DFT results

Be$_{8}$SnTe$_{10}$ (P222$_{1}$), temperature: 300 by Boltzmann equation in r2SCAN+rVV10 -> κ$_{lat}$ along the lowest-conductivity axis (T = 300 K, r2SCAN+rVV10) 1.01 W/mK, ratio of the largest to the smallest principal lattice thermal conductivity at 300 K in r2SCAN with van der Waals interactions 6.9, mean relative phonon linewidth at 300 K (dispersion-corrected r2SCAN) 1.3 %, proportion of κ$_{L}$ due to wave-like phonon tunnelling at 300 K (Boltzmann equation, r2SCAN) 6.00 %